*CHCHCCHO + *O → *CHCHCCO + *OH on Ir(100) | harmonic transition-state theory on RPBE//rev-vdW-DF2 | log10(k_f/s⁻¹) at 200 °C, per site at unit coverages: 3.1 | log10(k_f/s⁻¹) at 300 °C, per site at unit coverages: 5.1 | log10(k_f/s⁻¹) at 400 °C, per site at unit coverages: 6.5 | 300 °C reverse rate constant per site at unit coverages, log10(k/s⁻¹): 2.1
gaseous Mo(GeH3O)(OH)Cl2 | PW6B95-D3(BJ)//ωB97X-D3(BJ) (remark: the singlet is spin-contaminated, so the true gap may be twice this) | energy of the singlet state with respect to the triplet state: 31.3 kJ/mol
hydroxylated α-Al2O3(0001) slab with 15.3 bridging OH per nm² of surface, ordered monolayer of the aminosilane C15H33NSi (O-H* + R-SiMe2(NMe2) → O-SiMe2R* + HNMe2, R = undec-10-enyl), 3.41 molecules per nm², 2 per cell | rev-vdW-DF2 | no. of gauche bonds in tails: 0 per cell | mean number of adsorbate–substrate bonds: 1 per molecule | avg. bond length, adsorbate Si to substrate O: 1.68 Å
amorphous phase of In-Ga-Zn-O with 1:2:1 cation stoichiometry, Zn atom (bonded to 5 O; to 4 O without the defect; 2.63 Å from the defect) at interstitial H (charge +1; as a hydroxyl; nearest metals Ga at 2.4 Å, Ga at 2.4 Å, Zn at 2.6 Å, Zn at 2.7 Å and In at 2.8 Å) | r2SCAN meta-GGA (remark: not checked against measurements; a learned potential made the glass; without the cell's charged background, about 0.2 eV higher per unit of positive charge; with the core hole its sign may differ) | initial-state Zn 1s core-level binding energy shift relative to the Zn average in the defect-free film: 0.02 eV | Zn 1s binding energy shift in the initial-state approximation, relative to the same atom without the defect: 0.06 eV
amorphous indium zinc oxide with an atomic In:Zn ratio of 2:1, In atom (bonded to 6 O; 2.74 Å from the defect) at interstitial H (charge +1; as a hydroxyl; nearest metals Zn at 2.4 Å, Zn at 2.6 Å, In at 2.7 Å, In at 2.9 Å and In at 2.9 Å) | r2SCAN meta-GGA (remark: such values missed their lab check, which had only other elements; a learned potential made the glass) | ¹¹⁵In nuclear quadrupole coupling constant (C_Q): 164 MHz | η_Q: 0.64
aqueous HF attack breaking the Si-O bond of Si(CH2CH2CF3)(OH)2-OSiH3 (cluster model of a low-k dielectric film or a silane monolayer), 3 further explicit waters, etchant at 1 mol/L, associative path | ωB97M-V/SMD//B3LYP-D4 (remark: this method missed its lab check) | Gibbs free energy of the reactant complex relative to the separated reactants at 25 °C: 23.5 kJ/mol | first transition-state free energy with respect to infinitely separated reactants (silicon–fluorine bond formation and hydrogen transfer, 25 °C): 62.0 kJ/mol | relative Gibbs energy of intermediate 1 (adduct, 25 °C, separated reactants = 0): 56.7 kJ/mol | Gibbs free energy of the second intermediate (adduct) relative to the separated reactants at 25 °C: 48.4 kJ/mol | Gibbs free energy of the product complex relative to the separated reactants at 25 °C: 14.0 kJ/mol
a single W adatom on Ag(111) under 3% of biaxial compression | RPBE (remark: the same calculation in r2SCAN+rVV10 missed its lab check on metal adatoms) | adatom adsorption energy E_ads (gas-phase atom as zero, negative if bound): -1.752 eV
cubic zinc-blende Zn0.67Mg0.33O with In substituted on 12.5% of the cation sites and 6.25% of the cation sites left vacant for charge compensation, stress-free, one quasi-random Zn23Mg16In6O48 cell | r2SCAN meta-GGA (remark: not checked against measurements) | a-axis lattice parameter: 4.583 Å
initially clean Al(110) with 13.3 Cl atoms added per nm², recoil ejection of AlCl from the surface, kick along the outward normal to the group fragment of 1 Al and 1 Cl as a whole with ligands that it shared with its neighbours, which has 6 Al-Al and 1 Cl-Al bonds to the surface and whose Al lies 5.69 Å below the highest atom, 0.90 nm² cell at 0 K | r2SCAN meta-GGA (remark: this method missed its lab check on differences between elements' cohesive energies) | frozen-atom removal energy (to take neutral fragment of 1 Al and 1 Cl far away with every atom frozen): 4.10 eV
(2×1)-reconstructed Si(100) surface with each dimer atom capped by a single H, etch step (*Si)2(*SiH)SiH + H2O2(g) → (*Si)(*SiH)SiH(OH) + *Si(OH) (H2O2 breaking the Si-Si back bond; doped with P; P in place of a subsurface Si, two bonds from the site), 1.18 nm² cell | r2SCAN+rVV10 (remark: a state is metallic, and so sensitive to the k-mesh; for very heavy doping, and the dopant's effect is uncertain by about 0.1 eV) | product-state Si-O distance, shorter of the two newly formed bonds: 1.68 Å | equilibrium length of the longer new Si-O bond in the product: 1.72 Å
(0001)-oriented wurtzite-type AlN between Ru(0001) electrodes at zero bias, 8 cation planes thick, hcp Ru strained to fit the film, abrupt single-domain model, with 1 N added for each outermost cation at its top interface, polarized away from the top interface | r2SCAN+rVV10 (remark: not checked against measurements; includes any change in the interface's reconstruction) | nitridation energy of the stoichiometric interface (relative to N2 at 0 K, uncorrected): 0.79 eV per N added
palladium at the coincidence-lattice interface of rhodium (111) with the titanium-terminated (111) face of TiN, one solute atom per 1.00 nm², matched at 16:13 surface cells, rotated by 13.9°, TiN strained by -0.4% and -0.4% | r2SCAN meta-GGA (remark: not checked against measurements; an idealized interface, with no sites tried inside the TiN; the conductor would break within itself first) | surface segregation energy, substitutional solute in bulk Rh to the Rh fracture surface, negative if bound: -0.48 eV